Relaxed structures from a DFT study of the ligand transfer F* + SiCl(CH3)3 → Cl* + SiF(CH3)3, which hands Cl to a top Sc atom (originally bonded to 5 F) on ScF3(100) at its fivefold site

They can include metastable forms and reference structures, such as a clean host or a free molecule. Learned potentials proposed many of the starting structures, and made any amorphous part.

A slab (C3ClF90H9Sc30Si), relaxed in r2SCAN+rVV10 with the first 35 atoms held:
134
Lattice="12.7155 0 0 0 12.7155 0 0 0 30" pbc="T T F"
F 8.837 1.39 6.002
F 1.21 3.934 6.002
F 6.298 6.477 6
F 11.379 9.02 6.001
F 3.749 11.561 6.002
Sc 8.912 1.263 7.825
Sc 1.282 3.806 7.824
Sc 6.368 6.349 7.822
Sc 11.455 8.892 7.823
Sc 3.825 11.435 7.824
F 10.866 0.598 7.906
F 0.639 1.844 7.917
F 3.237 3.141 7.907
F 5.725 4.387 7.915
F 8.323 5.684 7.906
F 10.812 6.931 7.918
F 0.694 8.227 7.902
F 3.183 9.474 7.919
F 5.78 10.771 7.904
F 8.268 12.017 7.918
F 4.487 0.663 8.087
F 6.963 1.904 8.101
F 9.573 3.205 8.089
F 12.049 4.447 8.099
F 1.943 5.748 8.091
F 4.419 6.989 8.096
F 7.029 8.292 8.088
F 9.506 9.533 8.1
F 12.117 10.835 8.087
F 1.877 12.076 8.102
Sc 0.005 0.001 8.293
Sc 5.091 2.544 8.293
Sc 10.177 5.087 8.293
Sc 2.548 7.63 8.292
Sc 7.634 10.173 8.293
F 8.987 1.16 10.006
F 1.357 3.684 9.968
F 6.43 6.223 9.969
F 11.526 8.79 9.968
F 3.904 11.311 9.969
F 12.622 0.144 10.207
F 4.992 2.697 10.204
F 10.08 5.209 10.207
F 2.474 7.776 10.207
F 7.554 10.314 10.207
Sc 1.281 3.808 11.919
Sc 6.37 6.348 11.92
Sc 11.455 8.893 11.921
Sc 3.824 11.435 11.919
F 1.911 12.071 11.932
F 4.458 0.636 11.989
Sc 8.91 1.26 11.981
F 6.989 1.903 11.961
F 12.08 4.445 11.956
F 1.923 5.722 11.979
F 4.454 6.988 11.989
F 7.004 8.261 11.962
F 9.538 9.528 11.995
F 12.09 10.807 12.008
F 9.555 3.179 12.051
F 0.654 1.908 12.203
F 3.178 3.176 12.233
F 5.731 4.452 12.207
F 8.267 5.716 12.218
F 10.824 6.994 12.156
F 0.64 8.262 12.209
F 3.193 9.535 12.214
F 5.72 10.803 12.219
F 8.278 12.065 12.217
F 10.818 0.628 12.262
Sc 5.099 2.534 12.256
Sc 10.186 5.08 12.268
Sc 2.554 7.62 12.268
Sc 7.636 10.158 12.268
Sc 0.017 12.707 12.264
F 8.759 1.399 14.026
F 1.152 3.994 13.976
F 6.294 6.519 13.987
F 11.37 8.997 13.989
F 3.719 11.6 13.985
F 5.187 2.413 14.211
F 10.293 5.063 14.225
F 2.611 7.48 14.224
F 7.654 9.968 14.219
F 0.204 12.551 14.206
F 10.822 0.615 15.869
Sc 1.271 3.823 15.882
Sc 6.367 6.371 15.898
Sc 11.448 8.9 15.904
Sc 3.807 11.446 15.896
Sc 8.92 1.253 15.988
F 3.153 3.193 15.974
F 8.253 12.077 15.969
F 0.695 1.937 16.1
F 9.531 3.154 16.14
F 5.781 4.481 16.119
F 8.239 5.746 16.114
F 0.605 8.253 16.099
F 3.206 9.559 16.072
F 5.669 10.8 16.148
F 10.848 7.031 16.202
F 4.455 0.577 16.267
F 7.031 1.879 16.342
Sc 5.084 2.544 16.324
F 12.141 4.416 16.307
F 1.912 5.654 16.315
F 4.506 6.947 16.288
F 6.98 8.206 16.33
F 9.59 9.503 16.264
F 12.092 10.739 16.273
Sc 0.006 12.71 16.329
Sc 10.183 5.073 16.365
Sc 2.553 7.618 16.365
Sc 7.637 10.17 16.352
F 1.973 12.039 16.354
F 12.564 0.149 18.149
F 4.847 2.709 18.146
F 10.081 5.104 18.202
F 2.504 7.777 18.191
F 7.63 10.326 18.185
H 6.197 0.387 18.318
H 7.356 3.504 18.402
Cl 9.434 0.936 18.55
C 6.409 0.375 19.387
C 7.549 3.327 19.46
H 8.438 3.895 19.74
H 6.672 12.07 19.668
Si 7.788 1.529 19.817
H 5.498 0.679 19.907
H 6.688 3.702 20.017
C 8.451 1.224 21.52
H 8.708 0.174 21.659
H 9.337 1.828 21.719
H 7.69 1.486 22.26

A slab (C3ClF90H9Sc30Si), relaxed in r2SCAN+rVV10 with the first 35 atoms held:
134
Lattice="12.7155 0 0 0 12.7155 0 0 0 30" pbc="T T F"
F 8.837 1.39 6.002
F 1.21 3.934 6.002
F 6.298 6.477 6
F 11.379 9.02 6.001
F 3.749 11.561 6.002
Sc 8.912 1.263 7.825
Sc 1.282 3.806 7.824
Sc 6.368 6.349 7.822
Sc 11.455 8.892 7.823
Sc 3.825 11.435 7.824
F 10.866 0.598 7.906
F 0.639 1.844 7.917
F 3.237 3.141 7.907
F 5.725 4.387 7.915
F 8.323 5.684 7.906
F 10.812 6.931 7.918
F 0.694 8.227 7.902
F 3.183 9.474 7.919
F 5.78 10.771 7.904
F 8.268 12.017 7.918
F 4.487 0.663 8.087
F 6.963 1.904 8.101
F 9.573 3.205 8.089
F 12.049 4.447 8.099
F 1.943 5.748 8.091
F 4.419 6.989 8.096
F 7.029 8.292 8.088
F 9.506 9.533 8.1
F 12.117 10.835 8.087
F 1.877 12.076 8.102
Sc 0.005 0.001 8.293
Sc 5.091 2.544 8.293
Sc 10.177 5.087 8.293
Sc 2.548 7.63 8.292
Sc 7.634 10.173 8.293
F 8.981 1.208 10.008
F 1.337 3.699 9.971
F 6.444 6.253 9.967
F 11.54 8.813 9.967
F 3.902 11.319 9.971
F 12.64 0.128 10.21
F 5.024 2.659 10.207
F 10.078 5.165 10.209
F 2.456 7.773 10.207
F 7.528 10.26 10.206
Sc 1.281 3.81 11.924
Sc 6.364 6.347 11.919
Sc 11.457 8.899 11.921
Sc 3.827 11.437 11.922
F 4.451 0.638 12.007
Sc 8.914 1.264 11.985
F 6.99 1.894 12.042
F 12.074 4.423 12
F 1.896 5.733 12.003
F 4.444 6.977 11.956
F 9.533 9.512 11.984
F 12.076 10.816 12.036
F 1.908 12.058 11.959
F 9.533 3.188 12.144
F 10.843 6.993 12.091
F 6.989 8.264 12.062
F 8.295 12.06 12.105
F 10.832 0.655 12.228
F 0.672 1.904 12.202
F 3.185 3.198 12.175
F 5.747 4.441 12.159
F 8.27 5.742 12.216
F 0.646 8.287 12.232
F 3.208 9.533 12.203
F 5.726 10.816 12.223
Sc 5.093 2.536 12.272
Sc 10.184 5.093 12.27
Sc 2.555 7.624 12.268
Sc 7.641 10.169 12.262
Sc 0.019 12.712 12.273
F 8.8 1.217 14.035
F 1.233 3.944 13.994
F 6.219 6.418 13.978
F 11.332 8.967 13.993
F 3.721 11.59 13.989
F 5.066 2.466 14.231
F 10.322 5.2 14.216
F 2.658 7.5 14.224
F 7.727 10.148 14.222
F 0.157 12.57 14.225
F 9.559 3.186 15.924
Sc 1.278 3.821 15.909
Sc 6.351 6.354 15.889
Sc 11.45 8.902 15.909
Sc 3.809 11.454 15.9
F 10.81 0.599 15.977
Sc 8.925 1.287 16.003
F 0.616 8.268 16.043
F 0.675 1.938 16.114
F 5.747 4.481 16.149
F 8.231 5.756 16.11
F 6.982 8.219 16.1
F 3.232 9.564 16.107
F 5.691 10.845 16.125
F 7.018 1.876 16.166
F 3.138 3.187 16.195
F 4.431 0.581 16.294
F 12.147 4.435 16.291
Sc 10.181 5.087 16.342
F 1.916 5.668 16.28
F 4.515 6.965 16.345
F 10.85 7.052 16.291
F 9.596 9.527 16.278
Sc 7.631 10.158 16.345
F 12.091 10.737 16.304
F 1.965 12.032 16.34
F 8.297 12.104 16.298
Sc 5.099 2.534 16.376
Sc 2.556 7.626 16.364
Sc 0.006 12.712 16.359
F 12.605 0.135 18.189
F 5.115 2.599 18.214
F 10.044 4.987 18.169
F 2.427 7.776 18.187
F 7.488 9.993 18.176
H 9.82 11.313 18.315
H 6.683 12.488 18.377
Cl 9.258 1.81 18.564
C 9.814 11.51 19.387
C 6.852 12.661 19.44
H 6.294 0.839 19.729
H 10.828 11.781 19.685
Si 8.648 0.164 19.82
H 9.515 10.588 19.891
H 6.458 11.796 19.979
C 8.933 0.812 21.532
H 9.983 1.061 21.693
H 8.333 1.701 21.729
H 8.653 0.048 22.263

A slab (C3ClF90H9Sc30Si), relaxed in r2SCAN+rVV10 with the first 35 atoms held:
134
Lattice="12.7155 0 0 0 12.7155 0 0 0 30" pbc="T T F"
F 8.837 1.39 6.002
F 1.21 3.934 6.002
F 6.298 6.477 6
F 11.379 9.02 6.001
F 3.749 11.561 6.002
Sc 8.912 1.263 7.825
Sc 1.282 3.806 7.824
Sc 6.368 6.349 7.822
Sc 11.455 8.892 7.823
Sc 3.825 11.435 7.824
F 10.866 0.598 7.906
F 0.639 1.844 7.917
F 3.237 3.141 7.907
F 5.725 4.387 7.915
F 8.323 5.684 7.906
F 10.812 6.931 7.918
F 0.694 8.227 7.902
F 3.183 9.474 7.919
F 5.78 10.771 7.904
F 8.268 12.017 7.918
F 4.487 0.663 8.087
F 6.963 1.904 8.101
F 9.573 3.205 8.089
F 12.049 4.447 8.099
F 1.943 5.748 8.091
F 4.419 6.989 8.096
F 7.029 8.292 8.088
F 9.506 9.533 8.1
F 12.117 10.835 8.087
F 1.877 12.076 8.102
Sc 0.005 0.001 8.293
Sc 5.091 2.544 8.293
Sc 10.177 5.087 8.293
Sc 2.548 7.63 8.292
Sc 7.634 10.173 8.293
F 8.987 1.158 10.006
F 1.356 3.684 9.968
F 6.429 6.224 9.969
F 11.525 8.789 9.969
F 3.905 11.311 9.97
F 12.623 0.146 10.207
F 4.994 2.696 10.204
F 10.084 5.213 10.207
F 2.477 7.777 10.207
F 7.555 10.316 10.207
Sc 1.282 3.809 11.918
Sc 6.371 6.349 11.92
Sc 11.456 8.894 11.921
Sc 3.825 11.435 11.921
F 1.912 12.071 11.933
F 4.459 0.637 11.991
Sc 8.912 1.261 11.98
F 6.99 1.903 11.961
F 9.556 3.18 12.043
F 12.081 4.445 11.96
F 1.924 5.724 11.976
F 4.455 6.988 11.992
F 7.004 8.262 11.961
F 9.539 9.529 11.994
F 12.091 10.809 12.005
F 0.655 1.909 12.204
F 3.18 3.178 12.231
F 5.733 4.453 12.207
F 8.268 5.718 12.214
F 10.825 6.995 12.164
F 0.641 8.263 12.209
F 3.195 9.536 12.214
F 5.722 10.804 12.219
F 8.28 12.067 12.221
F 10.82 0.628 12.262
Sc 5.1 2.535 12.255
Sc 10.186 5.08 12.268
Sc 2.555 7.621 12.268
Sc 7.637 10.159 12.269
Sc 0.018 12.708 12.264
F 8.767 1.41 14.025
F 1.158 3.997 13.975
F 6.301 6.52 13.987
F 11.373 9.008 13.989
F 3.721 11.599 13.987
F 5.187 2.418 14.21
F 10.282 5.054 14.225
F 2.61 7.481 14.225
F 7.656 9.964 14.219
F 0.205 12.55 14.207
F 10.824 0.617 15.871
Sc 1.273 3.825 15.881
Sc 6.369 6.373 15.898
Sc 11.45 8.902 15.903
Sc 3.81 11.447 15.899
Sc 8.922 1.254 15.986
F 3.155 3.195 15.974
F 8.257 12.077 15.957
F 0.697 1.938 16.097
F 5.78 4.484 16.118
F 8.238 5.743 16.126
F 0.607 8.254 16.101
F 3.208 9.56 16.072
F 9.529 3.154 16.16
F 10.849 7.031 16.184
F 5.673 10.802 16.15
F 4.456 0.581 16.26
F 7.031 1.879 16.334
Sc 5.085 2.547 16.322
F 12.141 4.417 16.297
F 1.915 5.655 16.316
F 4.508 6.949 16.286
F 6.983 8.207 16.334
F 9.593 9.503 16.267
F 12.095 10.741 16.276
Sc 0.009 12.712 16.329
Sc 10.185 5.075 16.366
Sc 2.554 7.619 16.365
Sc 7.641 10.172 16.352
F 1.976 12.041 16.358
F 12.57 0.155 18.15
F 4.85 2.708 18.146
F 10.105 5.124 18.203
F 2.508 7.779 18.191
F 7.638 10.338 18.185
H 6.193 0.362 18.282
H 7.366 3.498 18.354
Cl 9.413 0.911 18.548
C 6.369 0.388 19.357
C 7.546 3.329 19.416
H 8.437 3.89 19.701
H 6.602 12.088 19.683
H 5.447 0.73 19.834
Si 7.758 1.53 19.79
H 6.681 3.716 19.96
C 8.394 1.233 21.504
H 8.621 0.178 21.664
H 9.291 1.817 21.711
H 7.628 1.524 22.229

A slab (C3ClF90H9Sc30Si), relaxed in r2SCAN+rVV10 with the first 35 atoms held:
134
Lattice="12.7155 0 0 0 12.7155 0 0 0 30" pbc="T T F"
F 8.837 1.39 6.002
F 1.21 3.934 6.002
F 6.298 6.477 6
F 11.379 9.02 6.001
F 3.749 11.561 6.002
Sc 8.912 1.263 7.825
Sc 1.282 3.806 7.824
Sc 6.368 6.349 7.822
Sc 11.455 8.892 7.823
Sc 3.825 11.435 7.824
F 10.866 0.598 7.906
F 0.639 1.844 7.917
F 3.237 3.141 7.907
F 5.725 4.387 7.915
F 8.323 5.684 7.906
F 10.812 6.931 7.918
F 0.694 8.227 7.902
F 3.183 9.474 7.919
F 5.78 10.771 7.904
F 8.268 12.017 7.918
F 4.487 0.663 8.087
F 6.963 1.904 8.101
F 9.573 3.205 8.089
F 12.049 4.447 8.099
F 1.943 5.748 8.091
F 4.419 6.989 8.096
F 7.029 8.292 8.088
F 9.506 9.533 8.1
F 12.117 10.835 8.087
F 1.877 12.076 8.102
Sc 0.005 0.001 8.293
Sc 5.091 2.544 8.293
Sc 10.177 5.087 8.293
Sc 2.548 7.63 8.292
Sc 7.634 10.173 8.293
F 8.973 1.163 10.007
F 1.346 3.7 9.972
F 6.433 6.231 9.97
F 11.534 8.788 9.966
F 3.914 11.317 9.969
F 12.625 0.137 10.205
F 5.016 2.677 10.207
F 10.087 5.217 10.206
F 2.462 7.761 10.208
F 7.537 10.316 10.206
Sc 1.279 3.806 11.925
Sc 6.364 6.346 11.922
Sc 11.453 8.893 11.918
Sc 3.824 11.434 11.921
F 1.899 12.037 11.928
F 4.428 0.643 12.004
Sc 8.913 1.261 11.986
F 6.979 1.867 12.014
F 9.518 3.194 12.033
F 12.069 4.413 11.982
F 1.88 5.733 12.018
F 4.436 6.95 11.98
F 6.965 8.272 11.981
F 9.524 9.496 11.958
F 12.06 10.815 12.016
F 10.832 0.656 12.239
F 0.686 1.894 12.187
F 3.189 3.211 12.197
F 5.767 4.437 12.195
F 8.275 5.755 12.22
F 10.855 6.983 12.16
F 0.647 8.296 12.222
F 3.227 9.522 12.191
F 5.731 10.833 12.243
F 8.309 12.055 12.216
Sc 5.095 2.534 12.268
Sc 10.181 5.081 12.262
Sc 2.551 7.622 12.271
Sc 7.637 10.159 12.259
Sc 0.018 12.706 12.263
F 8.829 1.396 14.029
F 1.186 3.926 13.994
F 6.262 6.49 13.989
F 11.333 9.007 13.982
F 3.673 11.584 13.981
F 5.104 2.448 14.225
F 10.285 5.043 14.219
F 2.63 7.519 14.228
F 7.721 9.965 14.213
F 0.182 12.579 14.212
F 10.829 0.62 15.945
Sc 1.275 3.815 15.909
Sc 6.353 6.364 15.902
Sc 11.439 8.903 15.895
Sc 3.816 11.444 15.89
Sc 8.923 1.253 16.001
F 5.695 10.785 15.974
F 8.291 12.059 15.963
F 3.142 3.179 16.125
F 5.747 4.488 16.148
F 8.227 5.73 16.093
F 0.598 8.261 16.076
F 3.214 9.566 16.137
F 0.676 1.937 16.162
F 7.031 1.887 16.222
F 9.559 3.151 16.183
F 10.841 7.031 16.16
F 12.089 10.739 16.242
F 4.463 0.562 16.27
F 12.142 4.424 16.322
Sc 10.179 5.082 16.343
F 1.912 5.661 16.267
F 4.506 6.969 16.312
F 6.998 8.209 16.264
F 9.58 9.503 16.289
Sc 7.633 10.171 16.31
F 1.976 12.045 16.331
Sc 0.012 12.701 16.34
Sc 5.101 2.529 16.36
Sc 2.546 7.624 16.372
F 9.071 1.143 18.103
F 12.575 0.045 18.174
F 5.02 2.604 18.196
F 10.067 5.166 18.183
F 2.437 7.728 18.197
Cl 7.453 10.395 18.617
H 11.104 3.211 19.075
H 8.191 3.902 19.085
H 6.94 2.707 19.511
H 11.67 1.589 19.562
Si 9.22 1.763 19.678
C 10.952 2.384 19.771
C 7.936 3.081 19.758
H 9.586 12.206 20.54
H 7.878 12.64 20.625
C 8.891 0.304 20.756
H 11.146 2.769 20.775
H 7.897 3.495 20.769
H 9.018 0.584 21.805

A slab (C3ClF90H9Sc30Si), relaxed in r2SCAN+rVV10 with the first 35 atoms held:
134
Lattice="12.7155 0 0 0 12.7155 0 0 0 30" pbc="T T F"
F 8.837 1.39 6.002
F 1.21 3.934 6.002
F 6.298 6.477 6
F 11.379 9.02 6.001
F 3.749 11.561 6.002
Sc 8.912 1.263 7.825
Sc 1.282 3.806 7.824
Sc 6.368 6.349 7.822
Sc 11.455 8.892 7.823
Sc 3.825 11.435 7.824
F 10.866 0.598 7.906
F 0.639 1.844 7.917
F 3.237 3.141 7.907
F 5.725 4.387 7.915
F 8.323 5.684 7.906
F 10.812 6.931 7.918
F 0.694 8.227 7.902
F 3.183 9.474 7.919
F 5.78 10.771 7.904
F 8.268 12.017 7.918
F 4.487 0.663 8.087
F 6.963 1.904 8.101
F 9.573 3.205 8.089
F 12.049 4.447 8.099
F 1.943 5.748 8.091
F 4.419 6.989 8.096
F 7.029 8.292 8.088
F 9.506 9.533 8.1
F 12.117 10.835 8.087
F 1.877 12.076 8.102
Sc 0.005 0.001 8.293
Sc 5.091 2.544 8.293
Sc 10.177 5.087 8.293
Sc 2.548 7.63 8.292
Sc 7.634 10.173 8.293
F 8.954 1.134 9.994
F 1.338 3.71 9.973
F 6.43 6.192 9.972
F 11.527 8.779 9.993
F 3.903 11.322 9.977
F 12.646 0.116 10.207
F 5.035 2.702 10.208
F 10.097 5.257 10.203
F 2.454 7.769 10.208
F 7.536 10.376 10.194
F 6.978 8.282 11.833
F 9.521 3.192 11.887
Sc 1.274 3.805 11.927
Sc 6.368 6.363 11.92
F 4.445 6.965 11.947
Sc 3.828 11.444 11.928
F 4.437 0.653 11.996
Sc 8.911 1.266 11.969
F 6.977 1.875 12.033
F 12.069 4.423 12.005
F 1.89 5.73 12.029
Sc 11.453 8.877 11.963
F 9.522 9.513 11.957
F 12.082 10.8 12.036
F 1.911 12.05 11.988
F 10.82 0.633 12.21
F 0.668 1.896 12.164
F 3.184 3.207 12.176
F 8.265 5.751 12.237
F 10.839 6.963 12.211
F 3.218 9.534 12.204
Sc 7.637 10.159 12.21
F 5.735 10.831 12.226
F 8.296 12.058 12.22
Sc 5.094 2.55 12.265
F 5.756 4.464 12.253
Sc 10.167 5.06 12.258
Sc 2.559 7.623 12.265
F 0.651 8.274 12.26
Sc 0.01 12.701 12.265
F 8.918 1.564 13.996
F 1.2 3.895 14.002
F 6.296 6.67 13.997
F 11.278 8.995 13.998
F 3.777 11.591 14.006
F 7.559 9.697 14.149
F 5.067 2.461 14.22
F 10.177 4.828 14.209
F 2.759 7.482 14.214
F 0.148 12.639 14.215
F 8.211 12.002 15.049
F 0.637 8.199 15.828
Sc 8.834 1.074 15.91
Sc 1.254 3.788 15.918
Sc 6.375 6.487 15.91
Sc 11.447 8.801 15.947
Sc 3.825 11.483 15.919
F 10.75 0.516 16.011
F 5.744 4.586 16.047
F 10.787 6.905 15.963
F 6.991 1.809 16.145
F 8.204 5.755 16.112
F 3.252 9.582 16.127
Sc 7.711 10.325 16.06
F 12.102 10.695 16.131
F 0.65 1.909 16.186
F 3.129 3.179 16.165
F 9.537 9.512 16.214
F 5.737 10.843 16.174
F 4.439 0.612 16.314
Sc 5.113 2.6 16.341
F 9.476 2.979 16.339
F 12.105 4.37 16.3
Sc 10.119 4.955 16.325
F 1.907 5.648 16.273
Sc 2.536 7.629 16.321
F 1.972 12.034 16.312
Sc 12.691 12.647 16.339
F 4.525 7.033 16.395
F 7.018 8.356 16.437
Cl 8.303 12.017 17.845
F 11.64 8.632 18.026
F 2.271 7.817 18.14
F 5.14 2.764 18.168
F 10.083 5.241 18.152
F 12.579 12.668 18.177
H 9.217 7.521 19.281
H 9.124 9.287 19.52
H 11.828 6.044 19.607
Si 11.437 8.455 19.693
H 0.642 6.95 19.757
C 9.598 8.365 19.862
H 11.789 10.885 19.922
C 12.319 6.89 20.091
H 0.569 9.985 20.183
C 12.209 9.984 20.374
H 9.308 8.207 20.903
H 12.317 6.711 21.169
H 12.061 10.045 21.455

A slab (ClF89Sc30), relaxed in r2SCAN+rVV10 with the first 35 atoms held:
120
Lattice="12.7155 0 0 0 12.7155 0 0 0 30" pbc="T T F"
F 8.837 1.39 6.002
F 1.21 3.934 6.002
F 6.298 6.477 6
F 11.379 9.02 6.001
F 3.749 11.561 6.002
Sc 8.912 1.263 7.825
Sc 1.282 3.806 7.824
Sc 6.368 6.349 7.822
Sc 11.455 8.892 7.823
Sc 3.825 11.435 7.824
F 10.866 0.598 7.906
F 0.639 1.844 7.917
F 3.237 3.141 7.907
F 5.725 4.387 7.915
F 8.323 5.684 7.906
F 10.812 6.931 7.918
F 0.694 8.227 7.902
F 3.183 9.474 7.919
F 5.78 10.771 7.904
F 8.268 12.017 7.918
F 4.487 0.663 8.087
F 6.963 1.904 8.101
F 9.573 3.205 8.089
F 12.049 4.447 8.099
F 1.943 5.748 8.091
F 4.419 6.989 8.096
F 7.029 8.292 8.088
F 9.506 9.533 8.1
F 12.117 10.835 8.087
F 1.877 12.076 8.102
Sc 0.005 0.001 8.293
Sc 5.091 2.544 8.293
Sc 10.177 5.087 8.293
Sc 2.548 7.63 8.292
Sc 7.634 10.173 8.293
F 8.959 1.144 9.993
F 1.335 3.701 9.975
F 6.422 6.201 9.975
F 11.524 8.773 9.977
F 3.905 11.327 9.978
F 12.651 0.119 10.208
F 5.031 2.698 10.207
F 10.103 5.253 10.205
F 2.462 7.762 10.209
F 7.546 10.364 10.196
F 6.991 8.279 11.838
F 9.538 3.192 11.92
Sc 1.275 3.804 11.93
Sc 6.372 6.363 11.926
Sc 11.454 8.88 11.93
Sc 3.828 11.444 11.931
F 4.449 0.647 12.007
Sc 8.911 1.266 11.969
F 6.982 1.887 12.022
F 12.075 4.437 12
F 1.903 5.727 12.024
F 4.45 6.978 11.988
F 9.534 9.524 11.975
F 12.087 10.793 12.015
F 1.913 12.062 11.99
F 10.818 0.622 12.206
F 0.657 1.896 12.194
F 3.181 3.194 12.176
F 5.749 4.467 12.242
F 8.268 5.74 12.231
F 10.83 6.98 12.204
F 0.641 8.267 12.237
F 3.206 9.537 12.188
Sc 7.636 10.159 12.218
F 5.733 10.819 12.233
F 8.287 12.06 12.21
Sc 5.096 2.55 12.266
Sc 10.174 5.066 12.268
Sc 2.557 7.624 12.269
Sc 0.009 12.698 12.27
F 8.908 1.545 13.992
F 1.201 3.919 13.999
F 6.326 6.655 14.001
F 11.317 8.994 13.999
F 3.767 11.571 14.007
F 5.078 2.473 14.217
F 10.225 4.922 14.225
F 2.668 7.534 14.224
F 7.588 9.688 14.154
F 0.11 12.55 14.218
F 8.217 11.99 15.04
Sc 8.831 1.065 15.911
Sc 1.262 3.794 15.915
Sc 6.401 6.482 15.917
Sc 11.431 8.826 15.907
Sc 3.817 11.483 15.922
F 10.743 0.487 16.005
F 0.601 8.228 16.019
F 6.997 1.817 16.148
F 0.648 1.906 16.103
F 3.135 3.182 16.147
F 5.774 4.583 16.076
F 8.241 5.772 16.086
F 3.242 9.587 16.15
Sc 7.702 10.331 16.071
F 1.921 5.655 16.239
F 10.815 6.96 16.171
F 9.553 9.514 16.246
F 5.734 10.836 16.151
F 4.442 0.61 16.285
Sc 5.117 2.6 16.346
F 9.497 2.967 16.289
F 12.121 4.386 16.313
F 4.541 7.038 16.333
F 12.08 10.668 16.293
F 1.962 12.036 16.293
Sc 10.13 4.94 16.368
Sc 2.555 7.626 16.357
F 7.032 8.36 16.435
Sc 12.69 12.662 16.355
Cl 8.27 12.03 17.833
F 12.624 0.081 18.176
F 5.091 2.723 18.17
F 10.004 5.087 18.185
F 2.389 7.745 18.174
